Relaxed structures from a DFT study of these cases:
- In on Si's site with added H near the interface of pseudomorphic Si0.75Ge0.25 on Si(001)
- In on Si's site near the interface of pseudomorphic Si0.75Ge0.25 on Si(001)

They can include metastable forms and reference structures, such as a clean host or a free molecule. Learned potentials proposed many of the starting structures, and made any amorphous part.

A periodic cell (Ge30HInSi209, charge -1, net moment 1 μB), relaxed in r2SCAN:
241
Lattice="12.174 0 0 0 12.174 0 0 0 32.9198" pbc="T T T"
Si 7.918 0.602 0.67
Si 11.568 1.856 0.675
Si 3.043 3.034 0.694
Si 6.685 4.289 0.675
Ge 10.349 5.479 0.696
Si 1.834 6.683 0.691
Si 5.476 7.925 0.692
Ge 9.127 9.136 0.697
Ge 0.635 10.309 0.674
Si 4.276 11.565 0.698
Si 2.413 4.851 2.044
Si 6.11 6.109 2.041
Ge 0.017 0.027 2.066
Si 3.667 1.216 2.057
Ge 7.315 2.446 2.065
Si 10.976 3.638 2.082
Si 9.754 7.31 2.103
Si 1.232 8.476 2.085
Si 4.86 9.737 2.069
Si 8.473 10.98 2.064
Si 1.873 0.608 3.438
Si 5.474 1.8 3.438
Si 9.171 3.039 3.45
Si 0.608 4.275 3.438
Ge 4.253 5.496 3.422
Si 7.915 6.712 3.42
Si 3.04 9.127 3.439
Si 6.675 10.352 3.439
Si 11.585 7.895 3.455
Ge 10.306 11.572 3.467
Si 6.091 0.003 4.81
Ge 1.225 2.432 4.837
Ge 8.537 4.88 4.833
Si 0.009 6.077 4.833
Si 3.613 7.317 4.822
Si 7.297 8.517 4.772
Si 10.966 9.714 4.796
Si 2.461 10.963 4.788
Si 9.733 1.253 4.856
Ge 4.875 3.625 4.857
Si 7.899 0.654 6.176
Si 11.555 1.819 6.231
Si 6.713 4.252 6.24
Si 10.389 5.465 6.229
Si 1.824 6.68 6.204
Ge 5.481 7.885 6.184
Ge 9.138 9.082 6.18
Ge 0.608 10.374 6.183
Si 4.257 11.599 6.155
Si 3.036 3.048 6.262
Si 1.183 8.506 7.535
Si 0.004 0.026 7.619
Si 3.645 1.197 7.568
Si 7.31 2.435 7.589
Si 10.988 3.64 7.591
Si 2.438 4.877 7.608
Si 6.081 6.051 7.599
Si 9.722 7.247 7.597
Ge 4.88 9.788 7.572
Ge 8.552 11 7.564
Si 5.463 1.817 8.912
Si 9.166 3.008 8.934
Si 7.903 6.645 8.948
Ge 2.968 9.168 8.936
Si 6.729 10.388 8.941
Si 1.835 0.632 8.968
Si 0.62 4.267 8.982
Si 4.271 5.45 8.973
Ge 11.554 7.911 8.982
Si 10.38 11.57 8.998
Si 9.74 1.203 10.345
Si 1.259 2.457 10.343
Si 4.861 3.591 10.308
Si 8.531 4.81 10.275
Ge 3.627 7.315 10.339
Ge 7.337 8.547 10.298
Ge 6.122 0.028 10.355
Si 0.031 6.076 10.371
Si 10.959 9.757 10.392
Si 2.381 10.993 10.356
Si 6.776 4.036 11.579
Si 5.459 8.068 11.642
Ge 11.595 1.788 11.726
Si 3.045 3.077 11.746
Ge 10.321 5.477 11.712
Si 7.973 0.581 11.774
Si 1.815 6.684 11.778
Si 9.139 9.149 11.753
Si 0.613 10.346 11.753
Ge 4.215 11.624 11.751
In 5.75 5.915 12.833
Si 3.596 1.27 13.135
Si 7.329 2.382 13.115
Si 9.73 7.328 13.101
Si 1.252 8.533 13.111
Si 8.55 10.941 13.143
Ge 10.92 3.63 13.164
Si 2.367 4.852 13.153
Ge 4.875 9.771 13.171
Si 0.016 12.133 13.152
H 6.81 6.452 14.302
Si 1.829 0.576 14.511
Ge 5.464 1.832 14.516
Si 9.072 3.062 14.529
Si 0.588 4.237 14.514
Ge 11.571 7.949 14.501
Si 3.032 9.109 14.54
Si 6.747 10.365 14.544
Si 10.363 11.556 14.511
Si 4.082 5.416 14.642
Si 8.184 6.81 14.778
Ge 9.724 1.221 15.909
Ge 1.233 2.417 15.916
Ge 0.03 6.072 15.928
Si 3.642 7.311 15.931
Si 10.961 9.779 15.923
Si 2.444 10.945 15.894
Si 6.092 12.159 15.917
Si 4.855 3.654 15.951
Si 8.578 4.849 15.982
Si 7.366 8.617 16.003
Si 7.886 0.606 17.305
Si 11.566 1.828 17.316
Si 3.074 3.026 17.326
Si 6.695 4.284 17.285
Si 10.379 5.455 17.345
Si 1.859 6.72 17.33
Si 5.497 7.918 17.271
Si 9.179 9.193 17.347
Si 0.623 10.361 17.276
Si 4.262 11.554 17.269
Si 7.304 2.449 18.646
Si 4.875 9.737 18.639
Si 3.66 1.193 18.662
Si 10.982 3.64 18.693
Si 2.453 4.869 18.661
Si 6.097 6.102 18.651
Si 9.753 7.314 18.66
Si 1.215 8.54 18.662
Si 8.534 10.994 18.696
Si 0.008 12.173 18.656
Si 1.834 0.602 20.02
Si 5.486 1.826 20.012
Si 9.132 3.045 20.019
Si 0.635 4.262 20.032
Si 4.275 5.484 20.016
Si 7.922 6.708 20.014
Si 11.573 7.923 20.024
Si 3.052 9.138 20.012
Si 6.695 10.35 20.015
Si 10.365 11.586 20.037
Si 6.095 0.003 21.375
Si 9.75 1.232 21.39
Si 1.236 2.432 21.382
Si 4.881 3.654 21.372
Si 8.529 4.877 21.371
Si 0.013 6.093 21.378
Si 3.659 7.31 21.371
Si 7.308 8.528 21.376
Si 10.96 9.746 21.383
Si 2.443 10.956 21.381
Si 7.921 0.609 22.736
Si 11.579 1.837 22.741
Si 3.059 3.047 22.736
Si 6.705 4.264 22.731
Si 10.357 5.483 22.73
Si 1.837 6.703 22.735
Si 5.484 7.917 22.732
Si 9.134 9.136 22.737
Si 0.616 10.35 22.738
Si 4.269 11.572 22.734
Si 0.007 0.005 24.093
Si 3.662 1.222 24.094
Si 7.313 2.437 24.09
Si 10.966 3.661 24.096
Si 2.443 4.874 24.09
Si 6.094 6.089 24.089
Si 9.745 7.307 24.09
Si 1.224 8.525 24.095
Si 4.877 9.744 24.09
Si 8.528 10.96 24.097
Si 1.834 0.616 25.45
Si 5.488 1.829 25.45
Si 9.138 3.045 25.449
Si 4.269 5.481 25.448
Si 7.921 6.696 25.448
Si 3.052 9.137 25.449
Si 0.618 4.27 25.452
Si 11.571 7.916 25.451
Si 6.701 10.35 25.451
Si 10.356 11.57 25.453
Si 6.092 0.002 26.808
Si 9.746 1.221 26.811
Si 1.224 2.442 26.808
Si 4.876 3.654 26.805
Si 8.525 4.868 26.807
Si 0.006 6.092 26.811
Si 3.659 7.308 26.803
Si 7.313 8.522 26.806
Si 10.964 9.742 26.808
Si 2.442 10.963 26.806
Si 7.917 0.611 28.166
Si 11.573 1.833 28.168
Si 3.052 3.049 28.164
Si 6.699 4.26 28.166
Si 10.351 5.477 28.164
Si 1.835 6.703 28.163
Si 5.486 7.912 28.159
Si 9.137 9.134 28.165
Si 0.618 10.353 28.163
Si 4.266 11.57 28.167
Si 0.011 0.004 29.521
Si 3.658 1.224 29.526
Si 7.304 2.433 29.526
Si 10.961 3.655 29.53
Si 2.443 4.876 29.52
Si 6.085 6.086 29.52
Si 9.74 7.302 29.518
Si 1.228 8.528 29.522
Si 4.879 9.737 29.515
Si 8.527 10.961 29.525
Si 1.834 0.612 30.884
Si 5.48 1.83 30.891
Si 9.13 3.042 30.883
Si 0.621 4.266 30.88
Si 4.263 5.482 30.888
Si 7.909 6.698 30.873
Si 11.57 7.91 30.866
Si 3.06 9.128 30.879
Si 6.698 10.351 30.878
Si 10.358 11.575 30.876
Si 9.747 1.22 32.245
Si 1.225 2.44 32.241
Si 8.5 4.868 32.226
Si 0.024 6.098 32.23
Si 7.281 8.516 32.23
Si 10.959 9.736 32.207
Si 2.479 10.962 32.227
Si 6.091 12.172 32.243
Si 4.862 3.655 32.251
Si 3.655 7.305 32.254

A periodic cell (Ge30HInSi209, charge +2), relaxed in r2SCAN:
241
Lattice="12.174 0 0 0 12.174 0 0 0 32.9198" pbc="T T T"
Si 7.915 0.595 0.678
Si 11.566 1.849 0.683
Si 3.042 3.028 0.703
Si 6.682 4.282 0.684
Ge 10.346 5.471 0.704
Si 1.831 6.676 0.697
Si 5.47 7.918 0.698
Ge 9.122 9.128 0.703
Ge 0.631 10.303 0.68
Si 4.273 11.557 0.704
Si 6.103 6.106 2.049
Ge 0.011 0.023 2.073
Si 3.663 1.21 2.064
Ge 7.309 2.442 2.073
Si 10.969 3.634 2.091
Si 2.407 4.849 2.052
Si 9.747 7.306 2.108
Si 1.225 8.474 2.091
Si 4.853 9.732 2.076
Si 8.467 10.975 2.072
Si 1.873 0.595 3.442
Si 5.474 1.789 3.446
Si 0.609 4.267 3.445
Ge 4.254 5.488 3.43
Si 7.914 6.703 3.427
Si 3.037 9.119 3.446
Si 6.671 10.342 3.443
Si 9.17 3.026 3.457
Si 11.582 7.887 3.459
Ge 10.306 11.56 3.47
Ge 1.225 2.424 4.838
Ge 8.536 4.875 4.838
Si 0.006 6.074 4.839
Si 3.608 7.313 4.83
Si 7.292 8.514 4.78
Si 10.963 9.708 4.805
Si 2.455 10.956 4.799
Si 6.086 12.168 4.819
Si 9.729 1.243 4.865
Ge 4.872 3.62 4.862
Si 7.898 0.634 6.185
Si 11.56 1.804 6.227
Si 6.717 4.241 6.242
Si 10.392 5.457 6.232
Si 1.824 6.676 6.212
Ge 5.482 7.876 6.19
Ge 9.138 9.074 6.186
Ge 0.607 10.361 6.195
Si 4.256 11.585 6.164
Si 3.037 3.038 6.264
Si 12.17 0.019 7.627
Si 3.64 1.19 7.574
Si 7.313 2.426 7.592
Si 11.002 3.632 7.585
Si 2.433 4.873 7.61
Si 6.083 6.046 7.603
Si 9.722 7.245 7.602
Si 1.186 8.501 7.554
Ge 4.875 9.779 7.587
Ge 8.544 10.986 7.585
Si 5.468 1.794 8.911
Si 9.19 2.979 8.917
Si 1.83 0.62 8.972
Si 0.625 4.259 8.99
Si 4.274 5.443 8.969
Si 7.909 6.635 8.955
Ge 11.556 7.904 8.994
Ge 2.982 9.145 8.963
Si 6.727 10.356 8.964
Si 10.378 11.557 9.012
Si 8.579 4.792 10.247
Si 4.827 3.573 10.291
Ge 7.33 8.519 10.339
Ge 6.114 0.016 10.367
Si 9.738 1.198 10.36
Si 1.252 2.448 10.353
Si 0.029 6.071 10.381
Ge 3.633 7.285 10.369
Si 10.951 9.749 10.408
Si 2.371 10.987 10.364
Si 6.789 3.98 11.489
Ge 11.593 1.787 11.741
Ge 10.328 5.49 11.737
Si 5.447 8.039 11.685
Si 7.954 0.612 11.786
Si 3.04 3.066 11.755
Si 1.815 6.684 11.791
Si 9.139 9.148 11.782
Si 0.61 10.341 11.766
Ge 4.199 11.636 11.754
H 6.43 5.351 11.983
Si 2.388 4.858 13.149
Si 9.748 7.343 13.147
Si 1.266 8.54 13.129
Si 3.587 1.273 13.157
Si 7.315 2.427 13.158
Ge 10.932 3.641 13.181
Ge 4.862 9.796 13.171
Si 8.534 10.962 13.157
Si 0.007 12.133 13.168
In 5.978 6.401 13.497
Si 1.822 0.571 14.528
Ge 5.451 1.831 14.541
Si 0.611 4.239 14.528
Ge 11.601 7.953 14.517
Si 10.356 11.554 14.525
Si 9.086 3.075 14.556
Si 3.042 9.108 14.56
Si 6.74 10.358 14.557
Si 4.053 5.387 14.699
Si 8.125 6.759 14.705
Ge 9.714 1.221 15.924
Ge 1.226 2.416 15.936
Ge 0.018 6.07 15.944
Si 10.946 9.773 15.934
Si 2.432 10.94 15.913
Si 6.083 12.153 15.933
Si 4.846 3.637 15.997
Si 8.558 4.871 15.984
Si 3.606 7.302 15.972
Si 7.347 8.567 15.97
Si 7.879 0.6 17.318
Si 11.556 1.827 17.33
Si 6.698 4.278 17.304
Si 5.488 7.912 17.282
Si 9.153 9.169 17.337
Si 0.609 10.358 17.291
Si 4.254 11.55 17.285
Si 3.059 3.014 17.357
Si 10.363 5.45 17.354
Si 1.83 6.716 17.367
Si 3.651 1.184 18.686
Si 7.298 2.445 18.663
Si 10.973 3.643 18.706
Si 2.443 4.866 18.686
Si 6.087 6.1 18.664
Si 9.74 7.312 18.668
Si 1.193 8.545 18.685
Si 4.865 9.732 18.651
Si 8.519 10.977 18.693
Si 12.17 12.172 18.67
Si 1.824 0.594 20.038
Si 5.481 1.822 20.028
Si 9.127 3.041 20.033
Si 4.273 5.48 20.033
Si 7.916 6.702 20.025
Si 11.558 7.92 20.042
Si 3.046 9.133 20.025
Si 6.689 10.344 20.026
Si 10.353 11.575 20.041
Si 0.626 4.256 20.05
Si 6.087 -0.001 21.386
Si 9.738 1.224 21.397
Si 1.226 2.428 21.397
Si 4.873 3.651 21.387
Si 8.52 4.875 21.383
Si 0.001 6.091 21.392
Si 3.649 7.307 21.384
Si 7.298 8.524 21.387
Si 10.944 9.745 21.397
Si 2.431 10.95 21.394
Si 7.915 0.604 22.747
Si 11.57 1.828 22.749
Si 3.053 3.043 22.748
Si 6.701 4.26 22.743
Si 10.349 5.479 22.743
Si 1.83 6.698 22.746
Si 5.478 7.913 22.744
Si 4.263 11.567 22.745
Si 9.125 9.131 22.75
Si 0.608 10.343 22.75
Si 12.171 0.001 24.104
Si 3.653 1.219 24.104
Si 7.304 2.434 24.101
Si 10.956 3.657 24.104
Si 2.434 4.871 24.101
Si 6.085 6.087 24.1
Si 9.736 7.305 24.102
Si 1.214 8.521 24.106
Si 4.867 9.741 24.101
Si 8.517 10.958 24.108
Si 1.828 0.611 25.459
Si 5.483 1.824 25.459
Si 9.133 3.04 25.459
Si 0.611 4.263 25.46
Si 4.263 5.477 25.458
Si 7.915 6.692 25.458
Si 11.565 7.91 25.462
Si 3.045 9.132 25.459
Si 6.695 10.346 25.462
Si 10.35 11.564 25.463
Si 6.082 0 26.818
Si 9.737 1.218 26.82
Si 1.215 2.439 26.817
Si 4.867 3.652 26.814
Si 8.517 4.866 26.817
Si 12.17 6.088 26.82
Si 3.65 7.306 26.812
Si 7.303 8.52 26.815
Si 10.955 9.74 26.819
Si 2.433 10.96 26.816
Si 7.912 0.606 28.175
Si 11.568 1.827 28.177
Si 3.046 3.044 28.173
Si 6.694 4.255 28.174
Si 10.346 5.472 28.175
Si 1.829 6.697 28.172
Si 5.48 7.908 28.169
Si 9.132 9.129 28.175
Si 0.613 10.348 28.173
Si 4.26 11.566 28.177
Si 0.002 0.002 29.53
Si 3.649 1.222 29.535
Si 7.295 2.431 29.535
Si 10.952 3.652 29.539
Si 2.434 4.873 29.529
Si 6.076 6.083 29.529
Si 9.73 7.301 29.528
Si 1.219 8.525 29.53
Si 4.87 9.735 29.524
Si 8.518 10.958 29.533
Si 1.83 0.607 30.893
Si 5.475 1.824 30.899
Si 9.125 3.036 30.892
Si 0.617 4.26 30.888
Si 4.258 5.476 30.895
Si 7.904 6.692 30.882
Si 11.566 7.905 30.876
Si 3.055 9.121 30.887
Si 6.693 10.345 30.886
Si 10.352 11.57 30.884
Si 8.491 4.865 32.234
Si 0.015 6.095 32.239
Si 7.271 8.513 32.238
Si 10.949 9.735 32.217
Si 2.47 10.959 32.235
Si 9.739 1.217 32.255
Si 1.218 2.438 32.25
Si 4.855 3.653 32.259
Si 3.647 7.302 32.26
Si 6.084 12.17 32.252

A periodic cell (Ge30HInSi209), relaxed in r2SCAN:
241
Lattice="12.174 0 0 0 12.174 0 0 0 32.9198" pbc="T T T"
Si 7.919 0.607 0.682
Si 11.569 1.861 0.686
Si 3.044 3.038 0.706
Si 6.686 4.293 0.687
Ge 10.351 5.485 0.706
Si 1.836 6.688 0.703
Si 5.477 7.93 0.704
Ge 9.128 9.141 0.71
Ge 0.635 10.314 0.686
Si 4.276 11.569 0.71
Ge 0.018 0.032 2.077
Si 3.667 1.222 2.07
Ge 7.317 2.452 2.077
Si 10.979 3.646 2.091
Si 2.415 4.856 2.056
Si 6.113 6.114 2.053
Si 9.757 7.315 2.113
Si 1.235 8.483 2.097
Si 4.863 9.743 2.082
Si 8.477 10.986 2.077
Ge 4.256 5.502 3.433
Si 7.918 6.718 3.432
Si 1.871 0.615 3.451
Si 5.475 1.806 3.45
Si 9.175 3.048 3.458
Si 0.61 4.281 3.45
Si 11.588 7.901 3.465
Si 3.043 9.135 3.453
Si 6.678 10.36 3.451
Ge 10.309 11.579 3.48
Si 6.095 0.012 4.824
Ge 8.541 4.886 4.846
Si 0.011 6.083 4.845
Si 3.616 7.323 4.832
Si 7.301 8.525 4.782
Si 10.972 9.72 4.808
Si 2.464 10.974 4.802
Si 9.739 1.266 4.865
Ge 1.225 2.439 4.851
Ge 4.877 3.632 4.869
Si 7.904 0.676 6.182
Si 11.555 1.829 6.25
Si 10.392 5.471 6.242
Si 1.827 6.686 6.215
Ge 5.484 7.892 6.192
Ge 9.143 9.088 6.19
Ge 0.612 10.381 6.197
Si 4.259 11.613 6.17
Si 3.038 3.053 6.273
Si 6.716 4.259 6.253
Si 1.188 8.511 7.548
Si 0.011 0.034 7.633
Si 3.655 1.212 7.59
Si 7.313 2.447 7.61
Si 10.983 3.65 7.614
Si 2.436 4.88 7.617
Si 6.087 6.061 7.609
Si 9.727 7.254 7.609
Ge 4.884 9.796 7.577
Ge 8.573 11.024 7.555
Si 5.466 1.842 8.945
Ge 2.974 9.173 8.95
Si 6.741 10.432 8.915
Si 1.842 0.639 8.983
Si 9.157 3.031 8.965
Si 0.623 4.271 8.998
Si 4.275 5.446 8.974
Si 7.906 6.654 8.962
Ge 11.558 7.918 8.996
Si 10.387 11.582 9.011
Si 4.857 3.616 10.344
Si 8.516 4.831 10.322
Ge 3.601 7.29 10.335
Ge 7.375 8.606 10.259
Ge 6.126 0.037 10.367
Si 9.74 1.214 10.36
Si 1.257 2.458 10.36
Si 0.026 6.079 10.385
Si 10.962 9.765 10.404
Si 2.384 10.995 10.369
Si 5.432 8.17 11.53
Si 6.744 4.078 11.63
Ge 11.593 1.793 11.745
Ge 10.323 5.494 11.74
Si 7.979 0.57 11.785
Si 3.047 3.061 11.76
Si 1.809 6.682 11.797
Si 9.154 9.142 11.775
Si 0.617 10.349 11.766
Ge 4.227 11.595 11.763
H 6.07 6.921 12.041
Si 7.335 2.375 13.112
Si 9.754 7.337 13.146
Si 1.268 8.54 13.126
Si 3.608 1.25 13.152
Ge 10.924 3.637 13.181
Si 2.381 4.848 13.154
Ge 4.896 9.745 13.216
Si 8.56 10.937 13.157
Si 0.017 12.135 13.165
In 6.192 5.701 13.47
Si 1.829 0.575 14.525
Ge 5.471 1.833 14.53
Si 9.069 3.067 14.544
Si 0.598 4.244 14.526
Ge 11.595 7.962 14.511
Si 10.366 11.556 14.528
Si 3.034 9.102 14.565
Si 6.766 10.358 14.569
Si 4.042 5.428 14.682
Si 8.093 6.774 14.677
Ge 9.719 1.223 15.918
Ge 1.228 2.417 15.927
Ge 0.019 6.075 15.939
Si 10.957 9.774 15.937
Si 2.44 10.944 15.91
Si 6.089 12.156 15.93
Si 4.832 3.647 15.979
Si 8.565 4.88 15.969
Si 3.617 7.314 15.976
Si 7.347 8.559 15.97
Si 7.884 0.599 17.315
Si 11.559 1.825 17.326
Si 6.695 4.28 17.285
Si 10.364 5.448 17.349
Si 5.491 7.913 17.284
Si 9.153 9.163 17.328
Si 0.615 10.357 17.291
Si 4.259 11.549 17.283
Si 3.058 3.013 17.352
Si 1.833 6.716 17.357
Si 3.656 1.183 18.682
Si 7.299 2.447 18.651
Si 10.977 3.64 18.701
Si 2.445 4.864 18.68
Si 6.091 6.094 18.66
Si 9.746 7.308 18.665
Si 1.203 8.541 18.684
Si 4.872 9.732 18.653
Si 8.528 10.972 18.689
Si 0.004 12.171 18.668
Si 1.827 0.596 20.037
Si 5.484 1.824 20.023
Si 9.127 3.041 20.026
Si 0.627 4.257 20.047
Si 4.272 5.48 20.028
Si 7.917 6.703 20.021
Si 11.558 7.921 20.038
Si 3.047 9.134 20.025
Si 6.693 10.346 20.024
Si 10.355 11.575 20.038
Si 6.093 0 21.384
Si 9.744 1.224 21.393
Si 1.231 2.429 21.396
Si 4.877 3.651 21.384
Si 8.524 4.873 21.38
Si 0.006 6.091 21.39
Si 3.655 7.306 21.383
Si 7.304 8.523 21.385
Si 10.951 9.744 21.396
Si 2.438 10.95 21.395
Si 7.918 0.606 22.746
Si 11.571 1.831 22.748
Si 3.055 3.044 22.748
Si 6.702 4.261 22.742
Si 10.351 5.48 22.741
Si 1.831 6.7 22.745
Si 5.48 7.914 22.743
Si 9.127 9.134 22.749
Si 0.609 10.346 22.75
Si 4.266 11.569 22.745
Si 0.003 0.003 24.105
Si 3.66 1.22 24.106
Si 7.31 2.435 24.101
Si 10.962 3.657 24.105
Si 2.44 4.872 24.101
Si 6.091 6.088 24.1
Si 9.742 7.305 24.101
Si 1.22 8.522 24.107
Si 4.875 9.742 24.101
Si 8.524 10.959 24.109
Si 1.83 0.614 25.46
Si 5.486 1.828 25.461
Si 9.135 3.044 25.46
Si 0.614 4.267 25.461
Si 4.266 5.481 25.458
Si 7.917 6.695 25.459
Si 11.567 7.914 25.462
Si 3.048 9.136 25.459
Si 6.697 10.349 25.463
Si 10.352 11.568 25.464
Si 6.09 0.002 26.821
Si 9.744 1.221 26.823
Si 1.223 2.441 26.819
Si 4.875 3.654 26.816
Si 8.524 4.868 26.818
Si 0.003 6.09 26.822
Si 3.657 7.309 26.814
Si 7.311 8.522 26.817
Si 10.962 9.742 26.82
Si 2.441 10.963 26.817
Si 7.915 0.611 28.178
Si 11.572 1.833 28.179
Si 3.05 3.049 28.175
Si 6.697 4.261 28.177
Si 10.349 5.477 28.176
Si 1.833 6.703 28.174
Si 5.484 7.913 28.17
Si 9.135 9.135 28.177
Si 0.616 10.353 28.174
Si 4.264 11.571 28.179
Si 0.01 0.005 29.532
Si 3.657 1.226 29.537
Si 7.304 2.435 29.538
Si 10.961 3.657 29.542
Si 2.443 4.878 29.531
Si 6.085 6.088 29.532
Si 9.739 7.304 29.53
Si 1.228 8.53 29.532
Si 4.878 9.739 29.527
Si 8.527 10.962 29.536
Si 1.834 0.614 30.895
Si 5.479 1.832 30.903
Si 9.129 3.044 30.894
Si 0.621 4.269 30.891
Si 4.262 5.485 30.899
Si 7.908 6.701 30.885
Si 11.57 7.914 30.877
Si 3.06 9.13 30.89
Si 6.697 10.353 30.89
Si 10.357 11.577 30.887
Si 8.501 4.872 32.237
Si 0.026 6.104 32.241
Si 7.282 8.52 32.242
Si 10.959 9.74 32.22
Si 2.479 10.965 32.239
Si 6.092 0.002 32.256
Si 9.748 1.223 32.257
Si 1.226 2.443 32.252
Si 4.863 3.659 32.263
Si 3.657 7.309 32.265
